First-principles data

Pb$_2$CdSnTe$_4$ (11$\bar{2}$0) surface (R3m), film thickness 8.9 Å | PBEsol | electron affinity: 4.04 eV
Rb$_2$NiCl$_5$ (100) surface (I4mm), film thickness 10.5 Å | PBEsol | electron affinity: 5.72 eV
CaOBr, Cl-on-Br substitution in a sheet, 1 in every 8 substituted | r2SCAN+rVV10 (remark: doubtful) | electron affinity: 4.37 eV
InAlAsSb (110) surface (Pmn2$_1$), film thickness 15.0 Å | optB86b-vdW | electron affinity: 4.20 eV
K$_2$TlBr$_3$ (010) surface (Immm), film thickness 9.8 Å | PBEsol | electron affinity: 1.82 eV
HfZr$_2$S$_3$Se$_3$, sheet | SG4 | electron affinity: 5.06 eV
ScTaS$_4$ (P2/m), sheet, thickness of 3 layers | HSE06+D3 | electron affinity: 5.87 eV
Nb$_3$AsP$_2$ (100) surface (Fdd2), film thickness 7.1 Å | HSE06 (remark: doubtful) | electron affinity: 3.77 eV
AcTlI, neutral I vacancy in a sheet, 24-atom cell | PBEsol (remark: doubtful) | electron affinity: 3.56 eV
MgZn2N2 (P-3m1), (10-11) surface, 12.8 Å film | PBEsol+U | electron affinity: 3.45 eV
Ag$_2$SnSe$_3$ (010) surface (Cmc2$_1$), film thickness 3.7 Å | HLE16 | electron affinity: 5.14 eV
InSiO$_3$ (11$\bar{2}$0) surface (P$\bar{3}$1m), film thickness 4.8 Å | HSE06 | electron affinity: 4.17 eV